Calculated properties

NiO2, sheet, two layers, turned 180°, O over Ni by HSE06+D3 -> E_vac − E_CBM 6.8 eV
Sb2S2Te, 2D slab, parallel bilayer, S-on-Te stacking by LDA -> E_vac − E_CBM 5.1 eV
LuOBr, sheet, two layers, parallel, Br over Br by HSE06+D3 -> E_vac − E_CBM 2.8 eV
CaMgSbI, sheet by r2SCAN -> E_vac − E_CBM 3.5 eV
NbS2H, 2D slab by HSE06+D3 -> E_vac − E_CBM 3.9 eV
CaTlSCl, 2D slab by LAK (remark: doubtful) -> E_vac − E_CBM 4.1 eV
SnAt2, sheet, two layers, parallel, At over At by r²SCAN+rVV10 -> E_vac − E_CBM 3.8 eV
PbAt2, sheet, two layers, turned 180°, At over At by r²SCAN+rVV10 -> E_vac − E_CBM 3.8 eV